Computed values

Within GGA-PBEsol, tetragonal As1 Cl1 Mg2 (space group P4/mmm) is found to have an elastic stiffness constant C33 of 152.2 GPa, an elastic stiffness constant C44 of 35.66 GPa, a ν (Hill average) of 0.240, a longitudinal sound speed in the polycrystalline material of 5.565 km s⁻¹, an isotropic aggregate VS of 3.255 km s⁻¹ and a Debye characteristic temperature from elastic data of 395.7 K. Within GGA-PBEsol, rhombohedral C1 N5 Ta6 (space group R32) is found to have an elastic stiffness constant C33 of 853.4 GPa, an elastic stiffness constant C44 of 235.2 GPa, a ν (Hill average) of 0.223, a longitudinal sound speed in the polycrystalline material of 6.666 km s⁻¹, an isotropic aggregate VS of 3.980 km s⁻¹ and a Debye characteristic temperature from elastic data of 594.7 K. rhombohedral Br6 Cd1 Pb1 Tl2 (space group R3) was studied in GGA-PBEsol, where its elastic stiffness constant C33 equals 23.92 GPa, its elastic stiffness constant C44 equals 7.52 GPa, its ν (Hill average) equals 0.395, its longitudinal sound speed in the polycrystalline material equals 2.333 km s⁻¹, its isotropic aggregate VS equals 0.971 km s⁻¹ and its Debye characteristic temperature from elastic data equals 100.7 K. tetragonal Mg1 N4 Zr3 (space group I4/mmm) was studied in GGA-PBEsol, where its elastic stiffness constant C33 equals 484.8 GPa, its elastic stiffness constant C44 equals 153.7 GPa, its ν (Hill average) equals 0.212, its longitudinal sound speed in the polycrystalline material equals 8.599 km s⁻¹, its isotropic aggregate VS equals 5.198 km s⁻¹ and its Debye characteristic temperature from elastic data equals 758.7 K. Within GGA-PBEsol, hexagonal Ga1 Hf2 N1 (space group P6_3/mmc) is found to have an elastic stiffness constant C33 of 276.3 GPa, an elastic stiffness constant C44 of 124.3 GPa, a ν (Hill average) of 0.239, a longitudinal sound speed in the polycrystalline material of 5.111 km s⁻¹, an isotropic aggregate VS of 2.992 km s⁻¹ and a Debye characteristic temperature from elastic data of 399.4 K. Within rVV10, trigonal Pt3 S2 Se3 Te1 (space group P3m1) is found to have an elastic stiffness constant C33 of 36.66 GPa, an elastic stiffness constant C44 of 25.14 GPa and a ν (Hill average) of 0.260. Within rVV10, trigonal F2 O6 P2 Zr1 (space group P-3m1) is found to have an elastic stiffness constant C33 of 17.29 GPa, an elastic stiffness constant C44 of 26.66 GPa and a ν (Hill average) of 0.192. trigonal Ba1 O6 Rh2 (space group P-31m) was studied in GGA-PBEsol, where its elastic stiffness constant C33 equals 92.70 GPa, its elastic stiffness constant C44 equals 30.03 GPa, its ν (Hill average) equals 0.339, its longitudinal sound speed in the polycrystalline material equals 4.950 km s⁻¹, its isotropic aggregate VS equals 2.442 km s⁻¹ and its Debye characteristic temperature from elastic data equals 335.3 K. rhombohedral S1 Se5 Sn3 (space group R3) was studied in rVV10, where its elastic stiffness constant C33 equals 32.69 GPa, its elastic stiffness constant C44 equals 9.07 GPa and its ν (Hill average) equals 0.288. tetragonal B1 Ir1 Mg1 Ni2 (space group P4/mmm) was studied in GGA-PBEsol, where its elastic stiffness constant C33 equals 502.3 GPa, its elastic stiffness constant C44 equals 69.54 GPa, its ν (Hill average) equals 0.288, its longitudinal sound speed in the polycrystalline material equals 5.741 km s⁻¹, its isotropic aggregate VS equals 3.131 km s⁻¹ and its Debye characteristic temperature from elastic data equals 454.8 K. Within GGA-PBEsol, hexagonal C2 S1 Si1 Ti4 (space group P-6m2) is found to have an elastic stiffness constant C33 of 358.4 GPa, an elastic stiffness constant C44 of 166.2 GPa, a ν (Hill average) of 0.200, a longitudinal sound speed in the polycrystalline material of 8.930 km s⁻¹, an isotropic aggregate VS of 5.469 km s⁻¹ and a Debye characteristic temperature from elastic data of 777.4 K. trigonal Al8 Ca1 La3 (space group P3m1) was studied in GGA-PBEsol, where its elastic stiffness constant C33 equals 98.47 GPa, its elastic stiffness constant C44 equals 39.76 GPa, its ν (Hill average) equals 0.250, its longitudinal sound speed in the polycrystalline material equals 5.314 km s⁻¹, its isotropic aggregate VS equals 3.068 km s⁻¹ and its Debye characteristic temperature from elastic data equals 363.8 K. Within GGA-PBEsol, V4AuC2P (space group P-6m2) is found to have an elastic stiffness constant C33 of 360.3 GPa, an elastic stiffness constant C44 of 100.3 GPa, a ν (Hill average) of 0.299, a longitudinal sound speed in the polycrystalline material of 6.615 km s⁻¹, an isotropic aggregate VS of 3.542 km s⁻¹ and a Debye characteristic temperature from elastic data of 522.1 K. Within GGA-PBEsol, hexagonal Cd1 Cs2 P2 Zn1 (space group P-6m2) is found to have an elastic stiffness constant C33 of 51.73 GPa, an elastic stiffness constant C44 of 14.76 GPa, a ν (Hill average) of 0.241, a longitudinal sound speed in the polycrystalline material of 3.673 km s⁻¹, an isotropic aggregate VS of 2.144 km s⁻¹ and a Debye characteristic temperature from elastic data of 228.5 K. trigonal S3 Sc2 Y1 (space group P-3m1) was studied in GGA-PBEsol, where its elastic stiffness constant C33 equals 148.3 GPa, its elastic stiffness constant C44 equals 90.94 GPa, its ħω_p (directional average) equals 6.265 eV, its intraband plasma frequency ωp (E ∥ ab) equals 6.157 eV, its intraband plasma energy for polarisation parallel to the c axis equals 6.476 eV and its orientation-averaged ρλ product equals 9.788 10⁻¹⁶ Ω m². Within HISS, tetragonal Au2 Ga1 La1 Ti1 (space group I-4m2) is found to have an elastic stiffness constant C33 of 133.2 GPa, an elastic stiffness constant C44 of 48.53 GPa, a ν (Hill average) of 0.354, a longitudinal sound speed in the polycrystalline material of 3.812 km s⁻¹, an isotropic aggregate VS of 1.810 km s⁻¹ and a Debye characteristic temperature from elastic data of 218.7 K. rhombohedral Al2 Se6 Zn3 (space group R3) was studied in GGA-PBEsol, where its elastic stiffness constant C33 equals 102.4 GPa, its elastic stiffness constant C44 equals 21.72 GPa, its ν (Hill average) equals 0.270, its longitudinal sound speed in the polycrystalline material equals 4.054 km s⁻¹, its isotropic aggregate VS equals 2.277 km s⁻¹ and its Debye characteristic temperature from elastic data equals 263.9 K. Sr2La4Pd3Pt3 (space group I4/mmm) was studied in GGA-PBEsol, where its elastic stiffness constant C33 equals 111.0 GPa, its elastic stiffness constant C44 equals 16.87 GPa, its ν (Hill average) equals 0.353, its longitudinal sound speed in the polycrystalline material equals 3.254 km s⁻¹, its isotropic aggregate VS equals 1.549 km s⁻¹ and its Debye characteristic temperature from elastic data equals 180.0 K. Within rVV10, trigonal Nb3 S5 Se5 Sn2 (space group P3m1) is found to have an elastic stiffness constant C33 of 46.33 GPa, an elastic stiffness constant C44 of 11.74 GPa and a ν (Hill average) of 0.256. tetragonal Ag5 Ga1 Sr1 (space group I-4m2) was studied in GGA-PBEsol, where its elastic stiffness constant C33 equals 148.0 GPa, its elastic stiffness constant C44 equals 16.64 GPa, its ν (Hill average) equals 0.381, its longitudinal sound speed in the polycrystalline material equals 3.536 km s⁻¹, its isotropic aggregate VS equals 1.549 km s⁻¹ and its Debye characteristic temperature from elastic data equals 194.2 K. trigonal C6 Hf1 Ta5 (space group P-3m1) was studied in GGA-PBEsol, where its elastic stiffness constant C33 equals 568.0 GPa, its elastic stiffness constant C44 equals 262.2 GPa, its ν (Hill average) equals 0.225, its longitudinal sound speed in the polycrystalline material equals 6.586 km s⁻¹, its isotropic aggregate VS equals 3.926 km s⁻¹ and its Debye characteristic temperature from elastic data equals 579.5 K. tetragonal Mg1 Mo1 Rh2 (space group P4/mmm) was studied in GGA-PBEsol, where its elastic stiffness constant C33 equals 220.2 GPa, its elastic stiffness constant C44 equals 121.7 GPa, its ħω_p (directional average) equals 6.362 eV, its intraband plasma frequency ωp (E ∥ ab) equals 6.230 eV, its intraband plasma energy for polarisation parallel to the c axis equals 6.619 eV and its orientation-averaged ρλ product equals 7.344 10⁻¹⁶ Ω m². Within GGA-PBEsol, YRhPO (space group P4/nmm) is found to have an elastic stiffness constant C33 of 144.6 GPa, an elastic stiffness constant C44 of 39.66 GPa, a ν (Hill average) of 0.310, a longitudinal sound speed in the polycrystalline material of 5.370 km s⁻¹, an isotropic aggregate VS of 2.818 km s⁻¹ and a Debye characteristic temperature from elastic data of 379.6 K. tetragonal Ca1 Cd1 Cu1 (space group P4/nmm) was studied in GGA-PBEsol, where its elastic stiffness constant C33 equals 75.20 GPa, its elastic stiffness constant C44 equals 25.65 GPa, its ħω_p (directional average) equals 5.600 eV, its intraband plasma frequency ωp (E ∥ ab) equals 6.268 eV, its intraband plasma energy for polarisation parallel to the c axis equals 3.937 eV and its orientation-averaged ρλ product equals 11.72 10⁻¹⁶ Ω m². Pt2Cu2Al (space group I4/mmm) was studied in GGA-PBEsol, where its elastic stiffness constant C33 equals 208.6 GPa, its elastic stiffness constant C44 equals 108.4 GPa, its ν (Hill average) equals 0.349, its longitudinal sound speed in the polycrystalline material equals 4.624 km s⁻¹, its isotropic aggregate VS equals 2.226 km s⁻¹ and its Debye characteristic temperature from elastic data equals 315.5 K. Within PBE0, rhombohedral Cd4 Mg1 S5 (space group R3m) is found to have an elastic stiffness constant C33 of 97.82 GPa, an elastic stiffness constant C44 of 16.63 GPa, a ν (Hill average) of 0.355, a longitudinal sound speed in the polycrystalline material of 4.492 km s⁻¹, an isotropic aggregate VS of 2.128 km s⁻¹ and a Debye characteristic temperature from elastic data of 244.2 K. Within GGA-PBEsol, LuInSe2 (space group Cm) (remark: doubtful: it relaxed to a cell whose proportions differ from the given one's by over 8%) is found to have an elastic stiffness constant C33 of 91.42 GPa, an elastic stiffness constant C44 of 22.53 GPa, a ν (Hill average) of 0.267, a longitudinal sound speed in the polycrystalline material of 3.251 km s⁻¹, an isotropic aggregate VS of 1.832 km s⁻¹ and a Debye characteristic temperature from elastic data of 204.2 K. Within GGA-PBEsol, Ti3ZnC (space group P63/mmc) is found to have an elastic stiffness constant C33 of 183.8 GPa, an elastic stiffness constant C44 of 76.88 GPa, a ν (Hill average) of 0.239, a longitudinal sound speed in the polycrystalline material of 6.730 km s⁻¹, an isotropic aggregate VS of 3.942 km s⁻¹ and a Debye characteristic temperature from elastic data of 544.5 K. tetragonal Ge2 Hg1 Ni1 Y1 (space group I-4m2) was studied in GGA-PBEsol, where its elastic stiffness constant C33 equals 160.7 GPa, its elastic stiffness constant C44 equals 24.06 GPa, its ν (Hill average) equals 0.367, its longitudinal sound speed in the polycrystalline material equals 3.981 km s⁻¹, its isotropic aggregate VS equals 1.823 km s⁻¹ and its Debye characteristic temperature from elastic data equals 232.7 K. Within GGA-PBEsol, Cs2AuBr (space group R-3m) is found to have an elastic stiffness constant C33 of 15.19 GPa, an elastic stiffness constant C44 of 9.02 GPa, a ν (Hill average) of 0.301, a longitudinal sound speed in the polycrystalline material of 1.919 km s⁻¹, an isotropic aggregate VS of 1.024 km s⁻¹ and a Debye characteristic temperature from elastic data of 94.97 K. Within GGA-PBEsol, trigonal Co2 La1 Mg1 P2 (space group P-3m1) is found to have an elastic stiffness constant C33 of 221.3 GPa, an elastic stiffness constant C44 of 82.88 GPa, a ν (Hill average) of 0.254, a longitudinal sound speed in the polycrystalline material of 6.092 km s⁻¹, an isotropic aggregate VS of 3.498 km s⁻¹ and a Debye characteristic temperature from elastic data of 466.2 K. Within HISS, tetragonal Ba1 O2 Y2 (space group I4/mmm) is found to have an elastic stiffness constant C33 of 60.66 GPa, an elastic stiffness constant C44 of 8.19 GPa and a ν (Hill average) of 0.271.